We ran r2SCAN+rVV10 on perovskite BaTiO3 with 1 Y for Ba and 1 Al for Ti in 8 formula units (one quasi-random cell, stress-free, space group Cm) (remark: not checked against measurements) and found that its mean bond length of Ba is 2.814 Å, its shortest bond of Ba is 2.728 Å, its effective coordination number of Ba is 11.9, its largest displacement of Ba from its ideal site is 0.10 Å, its mean bond length of Y is 2.456 Å and its shortest bond of Y is 2.307 Å.
We ran r2SCAN+rVV10 on ZrO2, tetragonal, S.G. P42/nmc, cation sites 6.25% Ba and 6.25% W (zero stress, one Zr28Ba2W2O64 special quasirandom structure (SQS)) (remark: the tetragonal cell is distorted, and is tetragonal only on average) and found that its mean bond length of Ba is 2.559 Å.
We ran r2SCAN+rVV10 on perovskite BaTiO3:Ca,Zr (4 Ca_Ba + 4 Zr_Ti per 8 f.u.) (stress-free P1 structure, one SQS configuration) (remark: not checked against measurements) and found that its mean bond length of Ba is 2.812 Å, its shortest bond of Ba is 2.615 Å, its effective coordination number of Ba is 10.4, its largest displacement of Ba from its ideal site is 0.18 Å, its mean bond length of Ca is 2.526 Å and its shortest bond of Ca is 2.344 Å.
We ran r2SCAN+rVV10 on perovskite BaTiO3:Sc,F (1 Sc_Ti + 1 F_O per 8 f.u.) (minimum-energy configuration among those examined, no residual stress, sp. gr. Cm) (remark: not checked against measurements) and found that its mean bond length of Ba is 2.844 Å, its shortest bond of Ba is 2.757 Å, its effective coordination number of Ba is 11.9, its largest displacement of Ba from its ideal site is 0.13 Å, its mean bond length of Ti is 1.944 Å and its shortest bond of Ti is 1.811 Å.